Calculated properties

At the r²SCAN level, C54 TiSi2(001) with 8.3 C atoms per nm², deposited at random and annealed (mean of 2 samples, 157 Å² surface cell, with a the shortest axis and c the longest) (remark: the bare face reconstructs in this cell) shows an avg. Si-C bond length, deposit–substrate of 1.86 Å and an avg. Ti-C bond length, deposit–substrate of 2.28 Å.